Computed values

- Ge₃TeSe₈ in R3̄m, no. 166: rVV10 energy of formation 0.0 eV per atom
- GaPSe3Te in P1: PET-MAD-S 1.6 (machine-learned potential) volume 29 Å³ per atom
- BaSrOsH₆ (barium strontium osmium hydride) in F4̄3m, no. 216: LDA longitudinal speed of sound in a polycrystal 3.769 km/s, transverse speed of sound in a polycrystal 2.032 km/s, elastic Debye temperature 289.7 K
- CaRuO₄ (calcium ruthenium oxide) in I4₁/a, no. 88: r2SCAN volume 13 Å³ per atom
- Ni3S in Cmcm, +4.5% biaxial strain in the (001) plane: r2SCAN volume 12 Å³ per atom
- ordered Cd₀.₅Mg₀.₅Se₀.₂₅Te₀.₇₅ in R3m, no. 160: r2SCAN density 4.645 g/cm³, mean distance to the nearest neighbour 2.745 Å, lattice constant a 4.531 Å, lattice constant c 44.35 Å, mean distance from the Mg site to its 4 nearest neighbours 2.787 Å
- ScYCSe in P6₃mc, no. 186: HSE06 (remark: doubtful) calculated smallest direct gap 1.270 eV
- FeRh₂In intermetallic in R3̄m, no. 166: LDA (remark: not the ground state) density of states within about 0.4 eV of the Fermi level 1.199 states/eV per atom, largest spin moment on one atom 3.160 μB